Computed values

Within HSE06 ΔSCF, a Si atom (bonded to 3 O at 1.61 to 1.62 Å and 1 Si at 2.35 Å; bonded to the added O; 0.1 Å into the Si from the Si/SiO2 interface at the channel's upper face) at interstitial O (charge 0; 1.4 Å into the amorphous SiO2 from the Si/SiO2 interface at the channel's upper face) in a stack of HfO2/SiO2/Si(001) (remark: atoms' shifts narrowly missed their lab check; one small model of the interface; atoms move off their sites; the frozen core made Si's shifts 12% too large in test molecules) is found to have a Si 2p CLS vs. the same atom with the defect absent of 0.43 eV.
A Si atom (bonded to 3 O at 1.61 to 1.63 Å and 1 Si at 2.48 Å; 1.2 Å from the defect's centre; 2.1 Å into the amorphous SiO2 from the interface) at an O vacancy (charge 0; 1.0 Å into the amorphous SiO2 from the interface) in a stack of SiO2 on (111)-oriented Si was studied in r²SCAN ΔSCF on HSE06 geometries (remark: atoms' shifts narrowly missed their lab check; one small model of the interface; the frozen core made Si's shifts 12% too large in test molecules; includes this model's interface dipole), where its Si 2p BE shift (zero at the mean line inside defect-free Si) equals 2.95 eV.
A Si atom (bonded to 1 H at 1.54 Å, 1 O at 1.70 Å and 2 Si at 2.31 to 2.35 Å; bonded to the added H; 0.7 Å into the Si from the interface) at interstitial H (charge -1; 0.9 Å into the Si from the interface) in a stack of Al2O3 on (001)-oriented Si was studied in PBEsol ΔSCF on HSE06 geometries (remark: atoms' shifts narrowly missed their lab check; one small model of the interface; the frozen core made Si's shifts 12% too large in test molecules), where its Si 2p CLS vs. the same atom with the defect absent equals -1.21 eV, its initial-state component of the Si 2p CLS vs. the same atom in the defect-free cell equals -1.11 eV and its final-state (screening) contribution to the Si 2p binding energy shift relative to the same atom in the defect-free structure equals -0.10 eV.
Within PBEsol ΔSCF on HSE06 geometries, a Si atom (bonded to 2 O at 1.64 to 1.67 Å and 2 Si at 2.34 to 2.39 Å; bonded to the added O; 0.4 Å into the Si0.75Ge0.25 from the Si0.75Ge0.25/SiO2 interface at the channel's upper face) at an O vacancy with added H and OH (charge 0; 0.2 Å into the amorphous SiO2 from the Si0.75Ge0.25/SiO2 interface at the channel's upper face) in a stack of HfO2/SiO2 on Si0.75Ge0.25(001) strained to Si (remark: atoms' shifts narrowly missed their lab check; one small model of the interface; the alloy is an ordered stand-in; the frozen core made Si's shifts 12% too large in test molecules) is found to have a ΔEB(Si 2p) with respect to the mean EB inside the Si0.75Ge0.25 without the defect of 1.71 eV, a Si 2p binding energy shift due to initial-state effects, relative to the line averaged over the Si0.75Ge0.25 interior before the defect is introduced of 1.02 eV and a Si 2p final-state shift vs. the average peak position in the interior of the pristine Si0.75Ge0.25 of 0.69 eV.